GGA-PBEsol predicts that HfGeSi2O8 [No. 143] (ε_biax = -0.8% in the (0001) plane) has a theoretical direct band gap of 4.615 eV.

LDA gives CH6N3O4Re [No. 2] (pressurized to 2 GPa) a theoretical direct band gap of 3.178 eV.